Simulation summary

Formula  Space group  System  experiment  Method  Result
Pt₂Al₃Si  R3m  -  -  r2SCAN  density 8.27 g/cm³; energy above competing phases 24 meV/atom; cohesive energy 5.35 eV/atom; states at Fermi level 0.37 per eV per atom
Sr2LaScO5  P21/c  -  -  r2SCAN  density 4.96 g/cm³; energy above competing phases 120 meV/atom; cohesive energy 6.19 eV/atom
GeSi₂Te₅  P3̄m1  -  -  r²SCAN+rVV10  density 5.46 g/cm³; energy above competing phases 170 meV/atom; cohesive energy 3.19 eV/atom; states at Fermi level 0.50 per eV per atom
RbF  Cmcm  -  RbF (Fm-3m): cohesive energy = 171 kcal/mol, or 3.71 eV per atom; RbF (NaCl structure, Fm-3m): density = 3.8665 g/cm³  r2SCAN  density 4.35 g/cm³; energy above competing phases 55 meV/atom; cohesive energy 3.63 eV/atom
MoNi3As3  P63mc  -  -  r²SCAN+rVV10  density 8.17 g/cm³; energy above competing phases 128 meV/atom; cohesive energy 4.47 eV/atom; states at Fermi level 0.42 per eV per atom
LaYCrO₆  P1̄  -  -  r2SCAN  density 5.16 g/cm³; cohesive energy 6.19 eV/atom
Hf₂Ga₂N  P3̄m1  -  -  r2SCAN  density 10.89 g/cm³; energy above competing phases 174 meV/atom; cohesive energy 5.53 eV/atom; states at Fermi level 0.32 per eV per atom
Cu₆Sn₅O₁₆  P1̄  -  -  r²SCAN+rVV10  density 6.79 g/cm³; cohesive energy 4.62 eV/atom
Co₃NiAlSi₃  P2₁  -  -  r2SCAN  density 6.62 g/cm³; energy above competing phases 16 meV/atom; cohesive energy 5.07 eV/atom; states at Fermi level 0.20 per eV per atom
Sc₄Mg₃Ag₃  P4mm  -  -  r2SCAN  density 4.58 g/cm³; energy above competing phases 8 meV/atom; cohesive energy 3.15 eV/atom; states at Fermi level 0.62 per eV per atom
La₂NiO₅  Pc  -  -  r²SCAN+U  density 6.76 g/cm³; energy above competing phases 115 meV/atom
In3WO6  Amm2  -  -  r2SCAN  density 6.44 g/cm³; energy above competing phases 32 meV/atom; cohesive energy 5.06 eV/atom; states at Fermi level 0.03 per eV per atom
Co₃O₂(TeO₃)  P1  -  -  r²SCAN+U+rVV10  density 6.06 g/cm³; energy above competing phases 56 meV/atom
Zn2Ga3Ge2  R-3m  no spin  -  r2SCAN  density 5.90 g/cm³; cohesive energy 2.69 eV/atom; states at Fermi level 0.227 per eV per atom
MnFe₂F₉  C2/c  -  -  r²SCAN+U  density 3.16 g/cm³; energy above competing phases 24 meV/atom
Ba₂SnMo₂N₄  P2₁  -  -  r2SCAN  density 5.70 g/cm³; energy above competing phases 120 meV/atom; cohesive energy 4.90 eV/atom; states at Fermi level 0.39 per eV per atom
BeZr₂O₅  P2₁/c  -  -  r2SCAN  density 5.17 g/cm³; energy above competing phases 148 meV/atom; cohesive energy 7.08 eV/atom
MgHgS₂  Pna2₁  -  -  r²SCAN+rVV10  density 5.01 g/cm³; energy above competing phases 55 meV/atom; cohesive energy 3.09 eV/atom
AcPtPO  P4/nmm  without spin polarization  -  r²SCAN+rVV10  density 10.18 g/cm³; cohesive energy 6.18 eV/atom; states at Fermi level 0.313 per eV per atom
Sc₃MgPtP₅  R3m  -  -  r²SCAN+rVV10  density 4.68 g/cm³; cohesive energy 5.01 eV/atom; states at Fermi level 0.129 per eV per atom
Fe₂TiO₅  Pc  -  Fe2TiO5 (pseudobrookite, Cmcm): density = 4.36 g/cm³  r²SCAN+U  density 4.80 g/cm³
LaCrO₃  Pnma  -  density = 6.7 g/cm³  r²SCAN+U  density 6.73 g/cm³; energy above competing phases -127 meV/atom
Hg₂SnSiAs₄  I4̄  -  -  r²SCAN+rVV10  density 6.80 g/cm³; energy above competing phases 31 meV/atom; cohesive energy 2.79 eV/atom; states at Fermi level 0.00 per eV per atom
Ge2Si3Se5  C2  -  -  r²SCAN+rVV10  density 4.12 g/cm³; energy above competing phases 133 meV/atom; cohesive energy 3.85 eV/atom; states at Fermi level 0.06 per eV per atom